Within r2SCAN+SOC, Sr substituting for Lu in Ba2LuWO6 [Fm-3m] (1 in 4) is found to have an average DOS within approximately ±0.4 eV of the Fermi level of 0.290 states/eV per atom.